Calculated properties

We ran HSE06 on r²SCAN geometries on an O atom (bonded to 1 Ga and 2 Zn at 1.83 to 1.99 Å) in low-density a-InGaZnO₄ model with ρ = 4.75 g·cm⁻³ (quenched, defect-free, sample ID 8) (remark: such values missed their lab check; a learned potential made the glass; the sign means little, as η is near 1) and found that its oxygen-17 quadrupolar coupling C_Q is 5.12 MHz.